1. TlGa4AlP6 in P3m1: r2SCAN+SOC average electron effective mass 0.28 mₑ
2. SrPd3PtAg in R3m: DFT-PBEsol N(E) within ~0.4 eV of E_F 0.604 states/eV per atom, VRH shear modulus G 46.93 GPa, Young's modulus E in the Hill approximation 125.7 GPa, maximum zone-centre vibrational frequency of the computational cell 264.7 cm⁻¹, ΔE_mix vs. F-43m SrPd4Ag and F-43m SrPt4Ag -2.124 meV atom⁻¹, Hill-averaged Poisson ratio 0.339
3. In7P4Sb3 in R3m: DFT-r2SCAN E_form -0.26 eV per atom
4. rutile RuO2, -2.25% biaxial strain parallel to (001), zero out-of-plane strain: DFT-r2SCAN ⟨d_NN⟩ 1.899 angstrom, shortest Ru–neighbor distance in the first coordination shell 1.899 angstrom, longest Ru bond length in the first coordination shell 1.961 angstrom
5. GaAl2B2N5 in Imm2: TASK (remark: doubtful) hole eff. mass (directional harmonic avg.) 0.667 mₑ
6. BiTeF in P3m1: r2SCAN+D3(BJ) hole eff. mass (directional harmonic avg.) 0.475 mₑ
7. SnTi2CGe2 in I-4m2: DFT-HSE06 (remark: doubtful: it relaxed to a cell whose proportions differ from the given one's by over 8%) volume 20.6 Å³ per atom
8. In2Ga2N3Sb in R3m: DFT (LDA) N(E) within ~0.2 eV of E_F 0.148 states/eV per atom
9. TaMo7 in P4/mmm: EAM (force field) bulk modulus B 259 GPa
10. ordered Cd0.5Zn0.25Hg0.25Te in Pm: DFT-PBEsol volume 32.6 Å³ per atom
11. Pb4CdSTe4 in R-3m, ε_biax = -0.8% in the (0001) plane: DFT-HSE06 volume 31.2 Å³ per atom
12. Pt6CdAg3 in Pm: PET-MAD-S 1.6 (machine-learned potential) E_form -0.09 eV per atom
13. NbReS3Se in P3m1: rVV10 E_form -0.72 eV per atom
14. Zr2Nb2Pd in I4/mmm: DFT-PBEsol E_form -0.31 eV per atom
15. ordered Mg0.25Zn0.75S0.5Te0.5 in Amm2: PBEsol+D3(BJ) bulk modulus B 61 GPa
16. Al5AsSb4 in Imm2, at 1 GPa: DD-r2SCANH calculated E_g (direct) 1.620 eV
17. Cs2Be2Br3Cl3 in P1: r2SCAN+D4 (remark: doubtful: it includes the strain energy of another functional's geometry) E_form -1.88 eV per atom
18. Li4Cu in I4/mmm: r2SCAN+SOC volume 16.9 Å³ per atom
19. Nb2IrPt5 in I4/mmm, -2% [100] uniaxial strain: PET-OMat-S (machine-learned potential) volume 15.7 Å³ per atom
20. HfV3 in Fm-3m: DFT-HSE06 (remark: without LO-TO splitting) highest phonon wavenumber at q = 0 (without LO–TO splitting) 232 cm⁻¹
21. TiPd7 in I4/mmm: DFT-PBEsol (remark: without LO-TO splitting) highest phonon wavenumber at q = 0 (without LO–TO splitting) 230 cm⁻¹
22. GeSi5C6 in P-4m2: DFT-r2SCAN volume 10.6 Å³ per atom
23. K2H2Te in C2/c: MACE-MPA-0 (machine-learned potential) bulk modulus B 13 GPa
24. Fe5Ni in P4/mmm, +3% [001] uniaxial strain: DFT-PBEsol (remark: not the ground state) net spin moment 2.04 μ_B/atom